First-principles data

crystal & symmetry & system & method & remark & HR factor, q = +1, starting at the q = 0 geometry & effective harmonic phonon energy of the q = +1 potential energy curve in the +1/0 configuration coordinate diagram [meV] & HR factor, q = 0, starting at the q = +1 geometry & effective harmonic phonon energy of the q = 0 potential energy curve in the +1/0 configuration coordinate diagram [meV] & emission bandwidth at 0 K for electron capture by a center of charge +1 [eV] & PL FWHM (0 K, hole capture, initial charge 0) [eV] \\
\hline
quartz (silica) & P3221, trigonal & pair made of a H interstitial defect and P incorporated on the Si sublattice, total spin moment of 1 μB in the +1 charge state and 0 μB in the 0 charge state, with a metastable structure in the 0 charge state & DD-r²SCAN & it has rearranged away from the named sites; one charge is never the lowest (negative U); one vibration describes it poorly; such values missed their lab check & 24 & 75 & 26 & 78 & 0.65 & 0.62 \\